Simulation summary

r2SCAN predicts that Ti on Si's site with added H near the interface of Si4O5N2 on Si(001) (3.1 Å into the Si from interface 1) (remark: one site in one model; not checked against measurements) has a binding energy relative to interstitial H at a depth of 5.5 Å in the Si (positive if bound) with the Fermi level at Si midgap of 1.04 eV and a hydrogen binding energy relative to its interstitial position 5.5 Å into the silicon (Fermi energy at the conduction-band minimum of Si, positive if favourable) of 1.22 eV.